Simulation summary

LC-ωPBE-D3(BJ)/SMD//B3LYP-D4 predicts that the aqueous oxidation of the Si-Si bond of Si(SiH3)(PH2)(OH)-SiH3 (a cluster model of silicon with phosphorus) by HO2⁻ (3 further explicit waters, etchant at 1 mol/L, multistep oxidation) (remark: this method missed its lab check) has a free energy of activation ΔG_act (25 °C, max. rise from reactants or any prior minimum) of 61.4 kJ/mol and a log10 of the pseudo-first-order Eyring rate constant per bond in s⁻¹ at 25 °C and 1 mol/L etchant of 2.0.
r2SCAN+rVV10//rev-vdW-DF2 predicts that the reaction CH2OH* → CH2* + OH* on Al-terminated Al3Ta(110) (remark: not checked against measurements) has a reaction energy for separately adsorbed reactants and products of -1.40 eV.
LAK predicts that V_O in a monoclinic-HfO2(010) stack between W(110) electrodes (in m-HfO2, 6.3 Å from the outermost atomic plane of the electrode at interface 1, coordinated by 3 Hf, 9.4×10¹³ cm⁻²) (remark: one site in one model; another charge is nearly as low) has a charge state q(EF = EF,electrode) of 1 e and a Bader charge transfer from defect to electrode, in electrons gained by the electrode of 0.27.
HSE predicts that Al on Sn's site next to a vacancy of O in rutile SnO2 (P42/mnm) (in its lowest form at each charge) (remark: not checked against measurements) has a relaxation volume at charge +2, Fermi level at the top of the valence band of -4.8 Å3 and a charge-state +2 relaxation volume, Fermi level pinned to the conduction band edge of 12.8 Å3.
ωB97X-D3(BJ) gives gaseous ClF4⁻ (singlet, anion of: chlorine tetrafluoride) a q_Hirshfeld(Cl) of 0.35 e and a charge on each fluorine atom by Hirshfeld partitioning of -0.34 e.
ωB97M-V//ωB97X-D3(BJ) predicts that the gas-phase dissociation Ge(OH)(hfac)⁺ → Ge(OH) + hfac⁺ (rearranged) (hfac: hexafluoroacetylacetonato) (remark: not checked against measurements) has a 0 K dissociation energy of 5.05 eV.
HSE06-D3(BJ)//r2SCAN+rVV10 gives the reaction OH* + EtSH → SEt* + H2O (surface group's replacement) on OH-covered bixbyite In2O3(111), bridging OH site density 3.4 per nm² (1.78 nm² supercell) (remark: not checked against measurements; a barrierless path may exist; a higher saddle may lie on the way; the saddle covers only a later part of the step) an activation energy relative to the initial point of the path of 0.30 eV, a transition state energy with respect to the isolated reactants of -1.17 eV, an energy barrier of the reverse surface reaction, from adsorbed products of 0.49 eV and an overall activation energy, largest rise from any state to a later one, with desorption included of 0.75 eV.
transition-state theory on ωB97M-V//r2SCAN+rVV10 predicts that FC6H4NH2 adsorbed on amorphous Al2O3 surface bearing 7.2 OH groups per nm² (surface cell area 1.11 nm²) (remark: not checked against measurements; one patch of a glass that a learned potential made; the slab has a lower form) has an Arrhenius activation energy of molecular desorption at 250 °C of 1.40 eV, a log10 of the first-order rate constant for molecular desorption in s⁻¹ at 150 °C of 1.7, a log10 of the first-order rate constant for molecular desorption in s⁻¹ at 250 °C of 4.9, a log10 of the first-order rate constant for molecular desorption in s⁻¹ at 350 °C of 7.0 and a log10 of the first-order rate constant for molecular desorption in s⁻¹ at 450 °C of 8.6.
r2SCAN-D4//ωB97X-D3(BJ) predicts that the gas-phase dissociative ionization e⁻ + ZnCl(OPh) → Zn(OPh)⁺ + Cl + 2 e⁻ (remark: not checked against measurements; a ground state's spin is unsure) has an Eth (thermochemical, 0 K) of 11.91 eV.
r²SCAN gives an In atom (bonded to 6 O; 3.87 Å from the defect) at interstitial H (charge -1; as H on metal; nearest metals Ga at 1.7 Å, Zn at 1.7 Å, Zn at 3.4 Å, In at 3.6 Å and Zn at 3.6 Å) in low-density a-InGaZnO4 (ρ = 4.75 g/cm³) (remark: not checked against measurements; a learned potential made the glass; usually not the lowest form at this charge; without the cell's charged background, about 0.2 eV higher per unit of positive charge; with the core hole its sign may differ) a ΔEB(In 1s, initial state) with respect to the pristine-film In average of -0.17 eV and an initial-state contribution to the In 1s binding energy shift, referenced to the same atom with no defect present of -0.24 eV.
HSE06 on r2SCAN geometries gives an In atom (bonded to 5 O; to 6 O without the defect; 3.65 Å from the defect) at interstitial H (charge +1; as a hydroxyl; nearest metals Ga at 2.3 Å, Ga at 2.5 Å, Zn at 2.7 Å, Ga at 3.3 Å and In at 3.3 Å) in a-In–Ga–Zn–O with cation ratio In:Ga:Zn = 2:1:2 (remark: such values missed their lab check, which had only other elements; a learned potential made the glass; includes a lasting rearrangement of the glass) a ¹¹⁵In quadrupole coupling C_Q (eQV_zz/h) of -191 MHz.
optB88-vdW//r2SCAN+rVV10 gives pyrrole adsorbed on clean (110) facet of W (surface cell area 1.13 nm²) (remark: not checked against measurements) a molecular ΔE_ads (negative for binding) of -2.19 eV.
HSE gives Mo on Hf's site in monoclinic HfO2 (P21/c) (charge -1, spin 3/2, about C1 symmetry, nucleus: O with 2 Hf at 2.00 to 2.11 Å and 1 Mo at 2.02 Å, 2.02 Å from the atom with the most spin) an oxygen-17 hyperfine interaction tensor eigenvalue closest to zero of -0.13 MHz, a ¹⁷O A-tensor eigenvalue of intermediate magnitude of -1.08 MHz, a ¹⁷O principal hyperfine coupling constant (largest in magnitude) of 5.00 MHz and a core-polarisation term of the isotropic ¹⁷O HFCC of 1.47 MHz.
r2SCAN+rVV10 predicts that the reaction O-H* + HfCp2Cl2 → O-Hf(C5H5)2Cl* + HCl (first ligand exchange) on α-cristobalite SiO2(101) surface with a single-silanol density of 4.9 nm⁻² (1.63 nm² supercell) has a Hf-O bond length of the newly formed bond in the product of 1.98 Å.
B3LYP-D4/C-PCM predicts that the second intermediate in the aqueous cleavage of the Si-O bond of Si(OH)2F-OSi(OH)3 (a cluster model of SiO2) by water (helped by H3PO4) (3 further explicit waters, etchant at 1 mol/L, associative path; at this point: adduct) has a Si-O bond distance (bond to the leaving group) of 1.958 Å.
r2SCAN ΔSCF on r2SCAN+rVV10 geometries predicts that a C atom (in C2H5S; bonded to 2 H, C and S) of the adsorbed product of the step OH* + EtSH → SEt* + H2O on surface-hydroxylated bixbyite-structured Y2O3(111) bearing 3.1 bridge-bonded OH per nm² (at a coverage of 0.52/nm²) (remark: not checked against measurements; the product may have lower forms) has a core-level C 1s binding-energy shift (relative to C bonded to 2 H, C and S in gaseous EtSH) of -1.87 eV, an initial-state part of the C 1s shift (relative to C bonded to 2 H, C and S in gaseous EtSH) of -0.57 eV and a final-state (screening) part of the C 1s shift (relative to C bonded to 2 H, C and S in gaseous EtSH) of -1.30 eV.
HSE06 on r2SCAN+rVV10 geometries predicts that perovskite SrHfO3 with 2 Sc for Hf and 1 O vacancy in 8 formula units (lowest arrangement found, stress-free, space group Pm) (remark: not checked against measurements) has a calculated energy band gap of 4.55 eV.
HSE06 on r2SCAN geometries predicts that an O atom (bonded to 4 In; to 3 In without the defect; 3.80 Å from the defect) at an O vacancy holding one H (charge -1; as H on metal; the missing O was bonded to 3 In and 1 Ga; nearest metals In at 1.7 Å, Ga at 2.2 Å, In at 2.2 Å, Ga at 2.5 Å and Ga at 3.5 Å) in amorphous In-Ga oxide (In:Ga = 2:1) (remark: such values missed their lab check; a learned potential made the glass; metals trap two of the electrons, and in HSE06 such forms are almost never as stable as charge +1) has a ¹⁷O quadrupolar coupling constant C_Q of 3.29 MHz.
transition-state theory on optB88-vdW//r2SCAN+rVV10 predicts that butanethiol adsorbed on Si(100)-(2×1), with one H on each dimer atom (1.18 nm² cell, gas at 10 Pa) (remark: not checked against measurements) has a log10 of the fractional coverage of physisorbed or chemisorbed intact molecules in equilibrium with the gas at 250 °C, not counting reactions of -8.3.
PBE0-D3(BJ)/SMD//B3LYP-D4 predicts that neutral Ge–Si bond hydrolysis in Ge(SiH3)2(OH)–SiH3 (SiGe cluster model) in water (direct mechanism in pure water, no adduct, 3 extra explicit H2O) (remark: this method missed its lab check; the change with temperature is unreliable; ωB97M-V's barriers for Ge and SiGe are far above those from measured etch rates) has a log10 of the pseudo-first-order Eyring rate constant per bond in s⁻¹ at 80 °C in pure water of -12.1 and a log10 of the pseudo-first-order Eyring rate constant per bond in s⁻¹ at 160 °C in pure water of -9.0.
DD-RSH-CAM gives an interstitial Mg atom in Al1 Sb1 (remark: a lower state may be missing; the guest may have taken a host atom's site; spin-orbit coupling matters here, and is left out; this method missed its lab check) an ε(+2/0) − Ev of 0.91 eV and an Ec − ε(+2/0) of 0.88 eV.
r2SCAN+rVV10 gives the reaction [C6H6N]* + TiCl4 → Cl* + [C6H6N]TiCl3 at a full inhibitor layer of aniline (bound by aniline → C6H6N* + ½ H2; 4.5 per nm²) on TiN (100), bare (surface cell area 1.78 nm²) (remark: not checked against measurements; from a constrained structure, not a true saddle; its electronic state is in doubt; the true top may be higher) an activation barrier from the adsorbed state of 2.31 eV.
HSE gives interstitial-type H defect near the boundary of non-crystalline HfO2 on non-crystalline Al2O3 (1.4 Å from interface 2 in a-Al2O3, bonded to 1 O for q = +1 and to 2 Hf for q = -1) (remark: one site in one model; the H stays a proton, with its electrons on the stack's own atoms) a spin-only total magnetic moment of the supercell, charge state 0 of 1 μB, a distance from the H atom to its nearest bonded neighbor, O, in the 0 charge state of 0.987 Å, an IAO charge of the H atom, charge state 0 of 0.38 e and a maximum Hirshfeld spin moment on a single atom (Hf), charge state 0 of 0.47 μB.
ωB97M-V//r2SCAN+rVV10 gives the reaction butanal → butanal* (bound by its C and its O) on hydroxylated monoclinic ZrO2(-111), with 4.5 bridging OH per nm² (1.33 nm² cell) (remark: r2SCAN+rVV10 missed its lab check on barriers; includes a rearrangement of the surface) an activation barrier from the adsorbed state of 0.17 eV.